{"compound": "SmEuCuS3", "space_group": "#62", "method": "r²SCAN", "electron effective mass along the b axis [m₀]": 0.52, "conduction-band effective mass along a [m₀]": 1.5, "effective mass of electrons along the crystallographic c axis [m₀]": 1.6}
{"compound": "CdIn2Se4", "space_group": "I-42m", "method": "r2SCAN+rVV10", "effective mass of electrons in the (001) plane [m₀]": 0.15, "effective mass of electrons along the crystallographic c axis [m₀]": 0.16, "measured": "CdIn2Se4 (phase not stated): electron mass 0.15 m_e (approximate, nearly independent of composition across the CdIn2Se4-CdIn2Te4 alloys, thermoelectric power)"}
{"compound": "Li3Ti2V2O8", "space_group": "#12", "method": "r2SCAN+U", "electron effective mass along the b axis [m₀]": 0.91, "electron effective mass at 12° from c* [m₀]": 2.0, "effective mass of electrons at an angle of 12° to the crystallographic a axis [m₀]": 4.8}
{"compound": "C6H10Cl2N4", "space_group": "#14", "method": "r2SCAN+rVV10", "electron effective mass along the b axis [m₀]": 0.80, "effective mass of electrons at an angle of 2° to the crystallographic a axis [m₀]": 2.7}
{"compound": "PrErCu2O2S2", "space_group": "#99", "method": "r²SCAN", "effective mass of electrons in the (001) plane [m₀]": 0.32, "effective mass of electrons along the crystallographic c axis [m₀]": 0.62}
{"compound": "BaAcCrO4", "space_group": "#107", "method": "r2SCAN+U", "effective mass of electrons in the (001) plane [m₀]": 0.48, "effective mass of electrons along the crystallographic c axis [m₀]": 0.82}
{"compound": "C22H26O6S", "space_group": "#38", "method": "r2SCAN+rVV10", "electron effective mass along the b axis [m₀]": 4.9, "effective mass of electrons along the crystallographic c axis [m₀]": 9.1}
{"compound": "Sr2CdSbP", "space_group": "Cmc21", "method": "r2SCAN+rVV10", "electron effective mass along the b axis [m₀]": 0.18, "effective mass of electrons along the crystallographic c axis [m₀]": 0.19, "conduction-band effective mass along a [m₀]": 0.22}
{"compound": "AgVO3", "space_group": "#11", "method": "r²SCAN", "electron effective mass along the b axis [m₀]": 2.5, "effective mass of conduction electrons along a direction inclined 9° to the reciprocal lattice vector a* [m₀]": 3.0, "electron effective mass along a direction 9° from [001] [m₀]": 5.2}
{"compound": "Ag3VCl7", "space_group": "#8", "method": "r2SCAN+U+rVV10", "electron effective mass along the b axis [m₀]": 2.6, "conduction-band effective mass along a [m₀]": 4.0}
{"compound": "CsCrSnS4", "space_group": "#6", "method": "r2SCAN+rVV10", "conduction-band effective mass along a [m₀]": 0.40, "electron effective mass along the b axis [m₀]": 0.59, "effective mass of electrons along the ab-plane normal [m₀]": 6.5}
{"compound": "Cs2CuNiCl6", "space_group": "#139", "method": "r2SCAN+U+rVV10", "effective mass of electrons in the (001) plane [m₀]": 2.6, "effective mass of electrons along the crystallographic c axis [m₀]": 27}
{"compound": "C15H15N5O3Zn", "space_group": "P-1", "method": "r2SCAN+rVV10", "effective mass of electrons at an angle of 10° to the crystallographic a axis [m₀]": 9.3, "effective electron mass at 8° to the [01−1] direction [m₀]": 30}
{"compound": "β-RbSiH3", "method": "r²SCAN", "effective electron mass at 17° to the [10−1] direction [m₀]": 0.44, "electron effective mass along the b axis [m₀]": 0.78, "effective electron mass at 5° to the [101] direction [m₀]": 1.4}
{"compound": "Ga2BiP", "space_group": "#122", "method": "r2SCAN+rVV10", "effective mass of electrons in the (001) plane [m₀]": 0.030, "effective mass of electrons along the crystallographic c axis [m₀]": 0.022}
{"compound": "Rb2MgPu3O12", "space_group": "R-3m", "method": "r²SCAN", "effective mass of electrons in the (001) plane [m₀]": 17}
{"compound": "K3BiNp2Se6", "space_group": "#12", "method": "r2SCAN+rVV10", "effective mass of electrons at an angle of 2° to the crystallographic a axis [m₀]": 2.4, "electron effective mass at 2° from c* [m₀]": 5.0, "electron effective mass along the b axis [m₀]": 9.3}
{"compound": "Fr2Ga2Sb2O7", "space_group": "#164", "method": "r²SCAN", "effective mass of electrons in the (001) plane [m₀]": 0.76, "effective mass of electrons along the crystallographic c axis [m₀]": 1.9}
{"compound": "Na3Nd2TbSe6", "space_group": "#12", "method": "r2SCAN+rVV10", "conduction-band effective mass along a [m₀]": 0.45, "electron effective mass along the b axis [m₀]": 0.45, "effective mass of electrons along the ab-plane normal [m₀]": 0.62}
{"compound": "Li5ReN4", "space_group": "#59", "method": "r²SCAN", "electron effective mass along the b axis [m₀]": 1.4, "conduction-band effective mass along a [m₀]": 1.9, "effective mass of electrons along the crystallographic c axis [m₀]": 3.4}
{"compound": "RbNaBeCl4", "space_group": "P21/m", "method": "r2SCAN+rVV10", "electron effective mass along a direction 17° from [001] [m₀]": 0.41, "effective mass of conduction electrons along a direction inclined 17° to the reciprocal lattice vector a* [m₀]": 0.43, "electron effective mass along the b axis [m₀]": 0.44}
{"compound": "SrGa4O7", "space_group": "#15", "method": "r²SCAN", "effective mass of conduction electrons along a direction inclined 30° to the reciprocal lattice vector a* [m₀]": 0.36, "electron effective mass along the b axis [m₀]": 0.38, "electron effective mass along a direction 30° from [001] [m₀]": 0.39}
{"compound": "RbLiNp2Se4", "space_group": "#63", "method": "r2SCAN+rVV10", "conduction-band effective mass along a [m₀]": 0.067, "electron effective mass along the b axis [m₀]": 0.76}
{"compound": "C10H11BrN4", "space_group": "#2", "method": "r2SCAN+rVV10", "electron effective mass at 13° from c* [m₀]": 1.9, "effective electron mass at 11° to the [110] direction [m₀]": 9.2, "effective mass of conduction electrons along a direction inclined 22° to the reciprocal lattice vector a* [m₀]": 18}